DFT results

Task: estimate the r2SCAN result for La3PtSn (Pnma, no. 62).
Answer: volumetric mass density 7.73 g/cm^3, E_hull (compound itself excluded from the hull) 17 meV per atom, atomisation energy per atom 5.12 eV atom⁻¹ and density of states at the Fermi level 0.82 per eV per atom

Q: What does r2SCAN give for EuBN (Cmcm, no. 63)?
A: The volumetric mass density is 7.40 g/cm^3, the E_hull (compound itself excluded from the hull) is 18 meV per atom, the atomisation energy per atom is 5.47 eV atom⁻¹ and the density of states at the Fermi level is 0.56 per eV per atom.